Calculated properties

## InGa3Se3S (P3m1), neutral Se-on-S antisite, 32-atom cell
HSE06@PBE results
calculated largest eigenvalue gap in the neighborhood of the Fermi level: 1.409 eV
calculated energy gap between occupied and unoccupied states: 1.409 eV

## tetragonal tungsten disilicide, (001) slab, 11.7 Å film
PBEsol results
avg. NN distance r_NN: 2.561 Å
film thickness measured between the outermost atomic centers: 10.29 Å
min. internuclear distance: 2.532 Å

## Sc4AlN5 (Immm), (010) surface, 8.9 Å film
LAK results
valence band maximum below the vacuum level: 3.89 eV

## tetragonal WNbSi4 (I41/amd), (001) slab, 4.0 Å film
r²SCAN results
density of states within about 0.2 eV of the Fermi energy: 0.951 states/eV per atom